First-principles data

ZnBeTe$_2$ (320) surface (space group No. 33) by r²SCAN => surface energy per unit area 0.3 J m-2
thallium tungstate (210) surface (space group No. 19) by r2SCAN+rVV10 (remark: perhaps lowered by a distortion) => surface energy per unit area 0.4 J m-2
TiSn2 (space group P6222), (10-10) surface by r²SCAN => surface energy per unit area 1.0 J m-2
SmPd2Pb(001) surface (space group Pmma, orthorhombic) by PBEsol => surface energy per unit area 0.6 J m-2
WCdCa5O6F6 (space group No. 1), (101) facet by r²SCAN => surface energy per unit area 0.8 J m-2
pyrochlore Cd$_2$Re$_2$O$_7$ (331) surface by r2SCAN+rVV10 => surface energy per unit area 1.3 J m-2
Zr2Fe3Pd (space group R-3m), (20-25) surface by r²SCAN => surface energy per unit area 2.3 J m-2
Ni$_6$B$_5$ (11-1) surface (space group No. 15), no spin by r²SCAN => surface energy per unit area 2.2 J m-2
Ca$_4$Al$_6$O$_{12}$(O$_2$) (space group No. 42), (010) slab by r²SCAN (remark: may be polar) => surface energy per unit area 1.6 J m-2
tetragonal diiron boride (310) surface by r²SCAN => surface energy per unit area 3.0 J m-2
Ag$_2$SiS$_3$ (10-1) surface (space group No. 14) by r²SCAN (remark: perhaps lowered by a distortion) => surface energy per unit area 0.3 J m-2
Li$_4$CuGa$_2$AsS$_8$ (001) surface (space group No. 111) by r2SCAN+rVV10 => surface energy per unit area 0.7 J m-2
BaCuInS$_3$ (211) surface (space group No. 8) by r2SCAN+rVV10 => surface energy per unit area 0.5 J m-2
Ga32As31 (space group P-43m), (110) surface by r2SCAN+rVV10 => surface energy per unit area 0.8 J m-2
Tl$_4$SiCS$_6$ (100) surface (space group No. 2) by r2SCAN+rVV10 => surface energy per unit area 0.2 J m-2
Mg13NbV6F40 (space group Pmmm), (010) surface by r2SCAN+U => surface energy per unit area 0.8 J m-2
orthorhombic perovskite YGaO$_3$ (010) surface by r2SCAN+rVV10 => surface energy per unit area 1.7 J m-2
ordered Sr$_{0.25}$Ca$_{0.75}$Zr$_4$C$_3$N$_2$ (0001) surface (space group No. 166) by r²SCAN => surface energy per unit area 1.5 J m-2
GeTa$_2$O$_6$ (100) surface (space group No. 9) by r²SCAN => surface energy per unit area 0.5 J m-2
La$_3$GeC (100) surface (space group No. 221) by r2SCAN+rVV10 => surface energy per unit area 0.8 J m-2
ordered K$_{0.25}$Li$_{0.75}$InTe$_2$ (210) surface (space group No. 81) by r2SCAN+rVV10 (remark: perhaps lowered by a distortion) => surface energy per unit area 0.4 J m-2
Cu$_2$IrO$_5$ (31-4) surface (space group No. 15) by r²SCAN => surface energy per unit area 0.9 J m-2
alpha-tungsten carbide (21-30) surface by r²SCAN => surface energy per unit area 4.1 J m-2 [experiment: WC (P-6m2): mean surface energy 2.8 J/m²]
YbAgSn (10-13) surface (space group No. 187) by r²SCAN => surface energy per unit area 0.9 J m-2
ordered Na$_{1.875}$Li$_{0.125}$RhF$_6$ (10-10) surface (space group No. 143) by r²SCAN => surface energy per unit area 0.3 J m-2
Zr$_3$N$_2$F$_6$ (0001) surface (space group No. 189) by r²SCAN (remark: may be polar) => surface energy per unit area 1.7 J m-2
ReCo (space group P-6m2), (10-11) surface by r²SCAN => surface energy per unit area 3.1 J m-2
LiMnPd$_2$ (111) surface (space group No. 225) by r²SCAN => surface energy per unit area 1.4 J m-2
ordered GeTe$_{0.25}$Se$_{0.75}$ (10-10) surface (space group No. 156) by r²SCAN => surface energy per unit area 0.3 J m-2
aluminum telluride (111) surface (space group No. 9) by r2SCAN+rVV10 (remark: may be polar) => surface energy per unit area 0.5 J m-2
Ni2Mn2Th5N9 (space group Immm), (017) surface by r2SCAN+rVV10 => surface energy per unit area 1.8 J m-2
CoPt$_3$Al$_4$ (110) surface (space group No. 229) by r²SCAN => surface energy per unit area 1.3 J m-2